crystal  space group  system  functional  remark  result
cubic carbon  Fd-3m  F_C, net spin 0 μB at charge +1 and 1 μB at charge 0  r²SCAN  -  generalized coordinate change ΔQ, charge states +1/0 0.49 amu^½ Å; largest shift in atomic position between the relaxed +1 and 0 charge states 0.10 angstrom
the reaction IrCl(CO)3(g) + 3/2 HCHO(g) → Ir(s) + 9/2 CO(g) + H2(g) + HCl(g)  -  -  optB88-vdW//rev-vdW-DF2  this method missed its lab check, putting depositions too far uphill  electronic contribution to the reaction energy 2.53 eV; ΔG_rxn (200 °C, each gas at 1 bar) -0.40 eV; ΔG_rxn (300 °C, each gas at 1 bar) -0.93 eV; ΔG_rxn (400 °C, each gas at 1 bar) -1.45 eV
amorphous In-Ga oxide (In:Ga = 1:2)  -  O atom (bonded to 2 In and 1 Ga; 2.70 Å from the defect) at an O vacancy holding two H (charge +2; as one H on metal and a hydroxyl; the missing O was bonded to 1 In and 2 Ga; nearest metals Ga at 1.8 Å, In at 2.1 Å, Ga at 2.2 Å, In at 3.3 Å and Ga at 3.6 Å)  r²SCAN  not checked against measurements; a learned potential made the glass; the structure isn't a minimum in HSE06; without the cell's charged background, about 0.2 eV higher per unit of positive charge; with the core hole its sign may differ  ΔEB(O 1s, initial state) with respect to the pristine-film O average -0.62 eV; initial-state ΔBE(O 1s) vs. the same atom without the defect -0.02 eV
W (110), bare  -  MoOCl4 adsorbed on a full inhibitor layer of (dimethylamino)trimethylsilane (bound by SiMe3(NMe2) → SiC5H14N* + ½ H2; 2.0 per nm²), less one molecule per cell,, 1.48 nm² cell  r²SCAN+rVV10  not checked against measurements  E_ads of the molecule (negative = bound) -6.12 eV
amorphous In-Ga-Zn oxide (In:Ga:Zn = 5:1:6)  -  O atom (bonded to 2 In, 1 Ga and 1 Zn; 3.46 Å from the defect) at an O vacancy (charge 0; the missing O was bonded to 3 In; nearest metals In at 1.3 Å, In at 2.2 Å, In at 3.0 Å, Zn at 3.3 Å and In at 3.3 Å)  HSE06 on r²SCAN geometries  such values missed their lab check; a learned potential made the glass; includes a lasting rearrangement of the glass  ¹⁷O quadrupole coupling constant (C_Q) -1.89 MHz
gas-phase ion-pair formation e⁻ + BH2(OMe) → BH(OMe)⁺ + H⁻ + e⁻  -  -  PBE0-D3(BJ)//ωB97X-D3(BJ)  not checked against measurements  thermochemical threshold Eth(0 K) 10.15 eV
N in place of one Si atom 2.5 Å below the Ni/Si-terminated NiSi(111) surface  -  axes b < a < c  BEEF-vdW on rescaled rev-vdW-DF2 geometries  the same calculation in rev-vdW-DF2 missed its lab check on pure metals; metastable, as the impurity lies lower away from the site  substitution energy of N for Si (N referenced to gas-phase NH3 minus 3/2 H2, Si to solid Si) 3.71 eV; E_seg (vs. equivalent site 4.9 Å deep, negative when this site is preferred) -0.07 eV
tetragonal AuBi2La  P4/nmm  r2SCAN structure  r²SCAN  without dispersion, so weakly bound layers or chains may lie too far apart  ⟨vF⟩ 8.68 ×10⁵ m/s
an adlayer of NH3 on Ru(10-15)  -  1.35 nm² cell  harmonic free energies on RPBE//rev-vdW-DF2  rough, and ignores reactions  equilibrium adsorbate coverage at 200 °C, p(NH3) = 10 Pa 0.0 per nm²; equilibrium adsorbate coverage at 300 °C, p(NH3) = 10 Pa 0.0 per nm²; equilibrium adsorbate coverage at 400 °C, p(NH3) = 10 Pa 0.0 per nm²
cubic cadmium sulphide  F-43m  As_S, in the growth that favours it most, with chemical potentials relative to the elements of -0.1 eV for As and -1.38 eV for S  r²SCAN with HSE06 band edges + a polaron self-interaction correction  not checked against measurements  E_form at the VBM (q = 0) 1.22 eV; midgap formation energy 1.22 eV
gas-phase reaction SiH(NMe2)3 + H2O → SiH(NMe2)2(OH) + HNMe2  -  -  transition-state theory on PBE0-D3(BJ)  not checked against measurements; the barrier from the reactants' complex may be much higher  log10(k′/s⁻¹), with k′ the pseudo-first-order rate constant at 100 Pa co-reactant and 200 °C -5.1; log10(k′/s⁻¹), with k′ the pseudo-first-order rate constant at 100 Pa co-reactant and 300 °C -3.9; log10(k′/s⁻¹), with k′ the pseudo-first-order rate constant at 100 Pa co-reactant and 400 °C -3.0
the reaction CCHCHCCHC* → CHCCHCHC* + C* on Rh(111) precovered with 3.0 I per nm²  -  1.01 nm² cell  harmonic transition-state theory on r²SCAN+rVV10//rev-vdW-DF2  the same calculation in rev-vdW-DF2 missed its lab check on clean surfaces' barriers; the slab's lower magnetic state isn't used  log10(k1/s⁻¹), forward step, T = 200 °C -1.2; log10(k1/s⁻¹), forward step, T = 300 °C 1.2; log10(k1/s⁻¹), forward step, T = 400 °C 3.0; log10(k_rev/s⁻¹) at 300 °C, per site at unit coverages 0.0